tetragonal PtPd4Mg5 (space group P4/mmm), shear strain of +3.38% between the [100] and [001] directions
functional: DFT (r2SCAN)
remark: doubtful
average DOS within approximately ±0.2 eV of the Fermi level: 0.250 states/eV per atom

trigonal Sn4CuNi2Co (space group P3m1)
functional: AM05
average DOS within approximately ±0.2 eV of the Fermi level: 0.596 states/eV per atom